Cd8Te7S in F-43m (temperature: 300) was studied in HSE06, where its component of the lattice thermal conductivity tensor along c at 300 K (DFT-HSE06, BTE) equals 4.48 W/(m·K).